compound; symmetry; case; method; remark; result
tetragonal SrNi2Sn2; I4/mmm, no. 139; -; PBEsol+DMFT; -; "largest screened d-shell local moment in the paramagnetic phase 0.066 Bohr magnetons; largest unscreened (instantaneous) d-shell local moment 0.947 Bohr magnetons; mass enhancement m*/m 1.243"
tetragonal Ti2Ag3; I4/mmm, no. 139; at p = 10 GPa; PBEsol+DMFT; -; "largest screened d-shell local moment in the paramagnetic phase 0.570 Bohr magnetons; largest unscreened (instantaneous) d-shell local moment 1.763 Bohr magnetons; mass enhancement m*/m 1.519"
K2NiF4-type La2NiO4; -; -; PBEsol+DMFT; not the ground state; "largest screened d-shell local moment in the paramagnetic phase 1.825 Bohr magnetons; largest unscreened (instantaneous) d-shell local moment 1.881 Bohr magnetons"
Fe2Ru9Cu; P4/mmm; -1.5% biaxial strain in the (001) plane; PBEsol+DMFT; -; "largest screened d-shell local moment in the paramagnetic phase 0.510 Bohr magnetons; largest unscreened (instantaneous) d-shell local moment 1.953 Bohr magnetons; mass enhancement m*/m 1.349"
hexagonal RbTiBr3; P63/mmc, no. 194; (11-20) in-plane biaxial strain of -2.4%, no out-of-plane cell relaxation; PBEsol+DMFT; -; "largest screened d-shell local moment in the paramagnetic phase 1.323 Bohr magnetons; largest unscreened (instantaneous) d-shell local moment 1.823 Bohr magnetons; mass enhancement m*/m 3.436"
TaTi5Fe4Cu2; I4/mmm; -; PBEsol+DMFT; -; "largest screened d-shell local moment in the paramagnetic phase 0.261 Bohr magnetons; largest unscreened (instantaneous) d-shell local moment 1.707 Bohr magnetons; mass enhancement m*/m 1.307"
tetragonal GdCu2O4; I41/a, no. 88; -; PBEsol+DMFT; -; "largest screened d-shell local moment in the paramagnetic phase 0.318 Bohr magnetons; largest unscreened (instantaneous) d-shell local moment 0.863 Bohr magnetons; mass enhancement m*/m 2.090"
cubic TiCoPtZn; F-43m, no. 216; -; PBEsol+DMFT; not the ground state; "largest screened d-shell local moment in the paramagnetic phase 0.746 Bohr magnetons; largest unscreened (instantaneous) d-shell local moment 1.595 Bohr magnetons; mass enhancement m*/m 2.272"
rhombohedral Mg2NiGaO6; R3, no. 146; (0001) in-plane biaxial strain of -1%; PBEsol+DMFT; -; "largest screened d-shell local moment in the paramagnetic phase 0.089 Bohr magnetons; largest unscreened (instantaneous) d-shell local moment 1.205 Bohr magnetons; mass enhancement m*/m 1.050"
cubic VFe3; Pm-3n, no. 223; -; PBEsol+DMFT; -; "largest screened d-shell local moment in the paramagnetic phase 1.383 Bohr magnetons; largest unscreened (instantaneous) d-shell local moment 2.186 Bohr magnetons; mass enhancement m*/m 3.172"
monoclinic NiGa2S4; C2/m, no. 12; (001) in-plane biaxial strain of -4.5%, no out-of-plane cell relaxation; PBEsol+DMFT; -; "largest screened d-shell local moment in the paramagnetic phase 0.985 Bohr magnetons; largest unscreened (instantaneous) d-shell local moment 1.293 Bohr magnetons"
tetragonal MgZrPd2; P4/mmm, no. 123; -; PBEsol+DMFT; -; "largest screened d-shell local moment in the paramagnetic phase 0.011 Bohr magnetons; largest unscreened (instantaneous) d-shell local moment 0.668 Bohr magnetons; mass enhancement m*/m 1.007"
hexagonal MnSe; P63/mmc, no. 194; -; PBEsol+DMFT; not the ground state; "largest screened d-shell local moment in the paramagnetic phase 4.009 Bohr magnetons; largest unscreened (instantaneous) d-shell local moment 4.104 Bohr magnetons"
rhombohedral Co4RhVS8; R3m, no. 160; -; PBEsol+DMFT; -; "largest screened d-shell local moment in the paramagnetic phase 0.816 Bohr magnetons; largest unscreened (instantaneous) d-shell local moment 1.797 Bohr magnetons; mass enhancement m*/m 1.536"
cubic Fe5Al3; Im-3m, no. 229; (001) in-plane biaxial strain of +2%; PBEsol+DMFT; -; "largest screened d-shell local moment in the paramagnetic phase 2.150 Bohr magnetons; largest unscreened (instantaneous) d-shell local moment 2.494 Bohr magnetons"
C15 ScNi2; -; -; PBEsol+DMFT; -; "largest screened d-shell local moment in the paramagnetic phase 0.050 Bohr magnetons; largest unscreened (instantaneous) d-shell local moment 1.018 Bohr magnetons; mass enhancement m*/m 1.238"
tetragonal V5W2Cr; I4/mmm, no. 139; at p = 12 GPa; PBEsol+DMFT; -; "largest screened d-shell local moment in the paramagnetic phase 0.280 Bohr magnetons; largest unscreened (instantaneous) d-shell local moment 1.980 Bohr magnetons; mass enhancement m*/m 1.213"
hexagonal Y2Co6Al3B; P-6m2, no. 187; -; PBEsol+DMFT; -; "largest screened d-shell local moment in the paramagnetic phase 0.288 Bohr magnetons; largest unscreened (instantaneous) d-shell local moment 1.421 Bohr magnetons; mass enhancement m*/m 1.517"
α-MoB2; P6/mmm; -3% biaxial strain in the (11-20) plane; PBEsol+DMFT; -; "largest screened d-shell local moment in the paramagnetic phase 0.144 Bohr magnetons; largest unscreened (instantaneous) d-shell local moment 1.734 Bohr magnetons; mass enhancement m*/m 1.121"
orthorhombic Co2S; Cmcm, no. 63; +3% shear, axes [001] and [100]; PBEsol+DMFT; -; "largest screened d-shell local moment in the paramagnetic phase 0.316 Bohr magnetons; largest unscreened (instantaneous) d-shell local moment 1.501 Bohr magnetons; mass enhancement m*/m 1.634"
tetragonal IrNi6Ag; P4/mmm, no. 123; -; PBEsol+DMFT; -; "largest screened d-shell local moment in the paramagnetic phase 0.402 Bohr magnetons; largest unscreened (instantaneous) d-shell local moment 1.054 Bohr magnetons; mass enhancement m*/m 1.850"
monoclinic Mg3Y4Co2; P2/m, no. 10; -; PBEsol+DMFT; -; "largest screened d-shell local moment in the paramagnetic phase 0.212 Bohr magnetons; largest unscreened (instantaneous) d-shell local moment 1.409 Bohr magnetons; mass enhancement m*/m 1.147"
rhombohedral TiRhCoGe; R3m, no. 160; (0001) in-plane biaxial strain of -0.8%; PBEsol+DMFT; -; "largest screened d-shell local moment in the paramagnetic phase 0.933 Bohr magnetons; largest unscreened (instantaneous) d-shell local moment 1.550 Bohr magnetons; mass enhancement m*/m 2.530"
Mn3Al2Si; Cmmm; on the lattice of Mn3Al2Ge; PBEsol+DMFT; -; "largest screened d-shell local moment in the paramagnetic phase 2.148 Bohr magnetons; largest unscreened (instantaneous) d-shell local moment 2.694 Bohr magnetons"
tetragonal CuO; P42/mmc, no. 131; -; PBEsol+DMFT; -; "largest screened d-shell local moment in the paramagnetic phase 0.832 Bohr magnetons; largest unscreened (instantaneous) d-shell local moment 0.937 Bohr magnetons"
MgCu2WN4; I-42m; -1.5% uniaxial strain along [100]; PBEsol+DMFT; -; "largest screened d-shell local moment in the paramagnetic phase 0.026 Bohr magnetons; largest unscreened (instantaneous) d-shell local moment 0.489 Bohr magnetons; mass enhancement m*/m 1.014"
tetragonal LaNb2Si2C; P4/mmm, no. 123; -; PBEsol+DMFT; -; "largest screened d-shell local moment in the paramagnetic phase 0.127 Bohr magnetons; largest unscreened (instantaneous) d-shell local moment 1.696 Bohr magnetons; mass enhancement m*/m 1.095"
Mn2Au4Pd3; C2/m; on the lattice of Mn2Au4Cu3; PBEsol+DMFT; -; "largest screened d-shell local moment in the paramagnetic phase 3.937 Bohr magnetons; largest unscreened (instantaneous) d-shell local moment 4.024 Bohr magnetons"
cubic MgTiFe4; F-43m, no. 216; -; PBEsol+DMFT; -; "largest screened d-shell local moment in the paramagnetic phase 0.898 Bohr magnetons; largest unscreened (instantaneous) d-shell local moment 1.958 Bohr magnetons; mass enhancement m*/m 2.242"
tetragonal LuMn2Sn2; I4/mmm, no. 139; -; PBEsol+DMFT; not the ground state; "largest screened d-shell local moment in the paramagnetic phase 3.128 Bohr magnetons; largest unscreened (instantaneous) d-shell local moment 3.368 Bohr magnetons"
cubic TlMnBr3; Pm-3m, no. 221; -; PBEsol+DMFT; -; "largest screened d-shell local moment in the paramagnetic phase 4.839 Bohr magnetons; largest unscreened (instantaneous) d-shell local moment 4.855 Bohr magnetons"
rhombohedral ZnTiO3; R-3, no. 148; -; PBEsol+DMFT; -; "largest screened d-shell local moment in the paramagnetic phase 0.022 Bohr magnetons; largest unscreened (instantaneous) d-shell local moment 1.195 Bohr magnetons"